DFT results

Compound  Functional  E_f [eV per atom]  lab value
6H-silicon carbide  r2SCAN  -0.4  formation enthalpy = -65.2 kJ/mol (6H, 298 K)